formula; system; functional; Si-O Wiberg bond order (bond to the leaving group); intrinsic atomic orbital charge on the central Si [e]; intrinsic atomic orbital charge on the leaving O [e]
second transition state in the aqueous cleavage of the Si-O bond of SiF3-OGa(OH)2(H2O) (a cluster model of a silicate of Ga) by water (helped by H3PO4); "3 further explicit waters, etchant at 1 mol/L, associative path; at this point: 2 H transfers"; ωB97M-V/SMD//B3LYP-D4; 0.65; 2.01; -0.93